[one-shot HSE06 on r2SCAN+rVV10 orbitals and geometries] substrate-free ZrO₂ film 6 cation layers thick, cut parallel to the (001) plane of the monoclinic P21/c crystal, 2×1 cell, bare, doped with 2 N for O and 1 O vacancy per 54 Å² cell, dopants in the outermost cation layer (remark: the same calculation in r2SCAN+rVV10 missed its lab check; the doped film is only metastable with the dopants in the middle): ΔE_seg referenced to the centre of the slab (negative favours segregation) = -0.484 eV per N
[one-shot HSE06 on r2SCAN+rVV10 orbitals and geometries] freestanding (001)-oriented Hf₀.₅Zr₀.₅O₂ thin film 6 cation layers thick, cut from the ferroelectric orthorhombic Pca2_1 phase, polar axis c, Hf and Zr in alternate planes, 1×2 cell, with 2 × (OH⁻ added on the positive face and H⁺ added on the negative face), doped with 1 N for O and 1 F for O per 53 Å² cell, dopants in the outermost cation layer at the polarization's positive face (remark: the same calculation in r2SCAN+rVV10 missed its lab check; includes a lasting rearrangement of the host): ΔE_seg referenced to the centre of the slab (negative favours segregation) = -1.532 eV per N